zinc-blende GaAs in F-43m, Zn_Ga–V_Ga center, net spin 0 μB at charge -2 and 1 μB at charge -3
functional: HSE06
remark: the same atoms are lower as another defect; the spin is unsure; a lower electronic state was found; the pair isn't bound at some charges; one vibration describes it poorly; such values missed their lab check
Huang–Rhys S of the final charge state -2 after a vertical transition at the geometry of charge state -3: 18
effective phonon energy ħΩ in charge state -2, along the -2/-3 configuration coordinate: 12 meV
Huang–Rhys S of the final charge state -3 after a vertical transition at the geometry of charge state -2: 62
effective phonon energy ħΩ in charge state -3, along the -2/-3 configuration coordinate: 14 meV

borophosphosilicate glass with a 3:2:14 molar ratio of boron to phosphorus to silicon (model composition Si28B6P4O75), reaction P=O + H2 → P(H)-OH of one molecule with one P=O bond, at one 1.45 Å bond picked for a low product, with the attacked P bonded to 4 O, and the double bond's O to 1 P
functional: rev-vdW-DF2 on r²SCAN+rVV10 geometries
remark: the same calculation in r2SCAN+rVV10 missed its lab check on reaction energies; the glass is a bond-switching model
overall reaction energy from the free gas molecule and guest-free glass to the product (negative if downhill): 0.32 eV

NiSi in Pnma, pair of substitutional Ge on the Si site and off-centre substitutional C on the Ni site, MnP type structure, 96-site supercell, 3.41 Å apart, on lattice sites 3.93 Å apart, sharing 1 host neighbour, C beside 4 Si and 1 Ni
functional: PBEsol on rescaled r²SCAN geometries
remark: not checked against measurements; may include binding to the vacancy beside C
Eb (positive if bound): 0.024 eV

vacant O site in amorphous In–Sn oxide (In:Sn = 1:1), Fermi level at the conduction band minimum, against ½O2
functional: HSE06
remark: a learned potential made the glass; not checked against measurements
σ of the defect formation energy E^f over all sampled sites for q = +2: 0.70 eV

(101) face of α-cristobalite (SiO2) bearing 4.9 single silanols (≡Si–OH) per square nanometre, reaction O-InEt2* + NH3 → O-InEt(NH2)* + C2H6 (co-reactant's ligand exchange; following O-H* + InEt3 → O-InEt2* + C2H6; the grafted In is bonded to one O and one OH of the surface), 1.63 nm² cell
functional: transition-state theory on HSE06-D3(BJ)//r²SCAN+rVV10 with a ωB97M-V cluster correction
remark: r2SCAN+rVV10 missed its lab check on barriers; a lower path may exist
base-10 log of the elementary-step rate constant, in s⁻¹, from the adsorbed initial state at 300 °C: 2.7
base-10 log of the elementary-step rate constant, in s⁻¹, from the adsorbed initial state at 400 °C: 4.2

wurtzite GaN in P63mc, As on N's site next to Sc on Ga's site, charge +2, spin 1, about Cs symmetry, nucleus: Sc with 4 N at 2.04 to 2.26 Å, 1 As at 2.52 Å and 3 Ga at 2.73 Å, part of the defect, 2.52 Å from the atom with the most spin
functional: PBEsol on HSE06 geometries
∫(ρ↑ − ρ↓) dV over the atom's Voronoi cell: 0.010 electrons

SiH3N(CH3)2 on Si-terminated tetragonal MoSi2(112) with 6.5 preadsorbed Br atoms per nm², 1.24 nm² cell
functional: r²SCAN+rVV10//rev-vdW-DF2
remark: the same calculation in rev-vdW-DF2 missed its lab check on clean surfaces; the surface itself rearranges; the layer rearranges into a higher form than its reference, and a lower one may exist; the layer has a lower arrangement that the search missed
adsorption energy (negative values indicate binding): -0.61 eV
change in adsorption energy relative to the clean surface (positive = weaker binding): 0.77 eV

WC in P-6m2, free-standing 0.71 nm thick (0001) film, 5 atomic layers, both faces W-terminated, with 6.8 O atoms/nm² adsorbed in an ordered layer on the top face, 300 K, current along [1-100]
functional: RPBE on rescaled r²SCAN geometries
remark: not checked against measurements
conductance per unit width in the ballistic limit: 4.22 G₀/nm
ballistic conductance normalised to cross-sectional area: 0.458 ×10¹⁵ S/m²
conductance per unit cross section relative to bulk in the ballistic limit: 1.67
ratio of electrical conductivity to that of the bulk for a common constant relaxation time: 1.56
G_bal/G_bal,clean along the same crystal direction: 0.817

the aqueous equilibrium [GeF2(H2O)] + F⁻ ⇌ [GeF3]⁻ + H2O
functional: PBE0-D3(BJ)/SMD//B3LYP-D4 with 12 explicit outer waters
remark: the same calculation in ωB97M-V/SMD missed its lab check; the method's mean absolute error on like measurements is 3.3 log units
decadic logarithm of the complexation constant at 25 °C: 2.4

Zr(NEtMe)4 adsorbed on Si(100)-(2×1), with one NH2 and one H on each dimer, and every NH2 on the same side of the row, coverage 0.42 per nm², intact
functional: rev-vdW-DF2//r²SCAN+rVV10
remark: not checked against measurements
E_ads (negative for stable adsorption): -0.81 eV

TiSi2O6 in non-crystalline form, one Ar atom
functional: r²SCAN+rVV10
remark: not checked against measurements; a learned potential made the glass; in some cells counted from a lower form of the glass
incorporation energy at the lowest-energy site (relative to the isolated gas species, negative if bound, median of 5 supercells): -0.27 eV
dissolution energy at the most favorable site including zero-point energy (referenced to the free gas, negative for binding, median across 5 cells): -0.26 eV

indium zinc oxide (amorphous, 1 In per 2 Zn), In atom (bonded to 6 O; 2.53 Å from the defect) at interstitial H (charge -1; as a hydroxyl; nearest metals In at 2.5 Å, In at 2.6 Å, In at 2.8 Å, In at 2.9 Å and In at 3.3 Å)
functional: r2SCAN
remark: such values missed their lab check, which had only other elements; a learned potential made the glass; metals trap two of the electrons, and in HSE06 such forms are almost never as stable as charge +1; includes a lasting rearrangement of the glass
¹¹⁵In NQCC (C_Q): 231 MHz
quadrupolar asymmetry parameter ηQ: 0.75

reaction Al(C2H5)2(EtCp)* → Al(C2H5)2* + (EtCp)* on Al-terminated Ni2Al3(10-11)
functional: harmonic transition-state theory on rev-vdW-DF2
remark: this method missed its lab check on barriers; an adsorbate's ring lies on the surface, and has nearly left its metal
base-10 logarithm of the forward reaction rate constant in s⁻¹ at 200 °C: 12.8
base-10 logarithm of the forward reaction rate constant in s⁻¹ at 300 °C: 12.8
base-10 logarithm of the forward reaction rate constant in s⁻¹ at 400 °C: 12.8

amorphous Ga-Zn oxide (Ga:Zn = 5:1), Ga atom (bonded to 5 O; 3.34 Å from the defect) at an O vacancy (charge +2; the missing O was bonded to 2 Ga and 1 Zn; nearest metals Zn at 2.2 Å, Ga at 2.4 Å, Ga at 2.9 Å, Zn at 3.3 Å and Ga at 3.3 Å)
functional: r2SCAN
remark: such values missed their lab check; a learned potential made the glass; includes a lasting rearrangement of the glass
⁷¹Ga C_Q: -7.3 MHz
quadrupolar asymmetry parameter ηQ: 0.74

clean anatase TiO2(101), C atom (bonded to O, and to Ti of the surface) of intact adsorbed CO, coverage 0.86 per nm²
functional: r²SCAN ΔSCF on r²SCAN+rVV10 geometries
remark: not checked against measurements
initial-state contribution to the C 1s core-level shift relative to C bonded to O in gas-phase CO: 1.22 eV

amorphous organosilicate dielectric (SiCOH) averaging 0.33 methyl groups per silicon atom (simulated as Si30C10O55H30), reaction Si-CH3 + CH3OH → Si-OCH3 + CH4 of one molecule with one Si-CH3 bond, lowest found in a search over such bonds
functional: r²SCAN on r²SCAN+rVV10 geometries
remark: the same calculation in r2SCAN+rVV10 missed its lab check on reaction energies; the glass is a bond-switching model
E(reacted glass) + E(gas-phase by-product) − E(pristine glass) − E(gas-phase reactant): -1.34 eV